DFT results

| compound | symmetry | system | functional | formation enthalpy [eV per atom] |
|---|---|---|---|---|
| ZrNbB3 | Cmcm | - | r²SCAN | -0.95 |
| ordered CuGaTe$_{0.5}$S$_{1.5}$ | C2, No. 5 | - | r²SCAN | -0.58 |
| CoTi4Se8 | C2/m | - | r²SCAN | -1.20 |
| rosiaite-type calcium metaantimonate | - | - | r²SCAN | -2.06 |
| Ba2CdAs2 | Cmc21 | - | HSE06+D3 | -1.13 |
| Al$_2$Zn$_{15}$La$_2$ | R$\bar{3}$m, No. 166 | - | r²SCAN | -0.30 |
| ZnNi$_2$Ba$_2$ | R$\bar{3}$m, No. 166 | - | r2SCAN+rVV10 | -0.10 |
| BaCa2(CO3)2F2 | Cmcm | - | HSE06 | -2.75 |
| CuSnSbTe3 | R3m | no spin | r2SCAN+rVV10 | -0.12 |
| Al$_2$ZnGeN$_4$ | I$\bar{4}$2m, No. 121 | - | r2SCAN+rVV10 | -1.03 |
| CrNa$_6$F$_{12}$ | P$\bar{1}$, No. 2 | - | r²SCAN | -2.61 |
| Sc$_2$MgS$_3$ | I4/mmm, No. 139 | - | r²SCAN | -1.94 |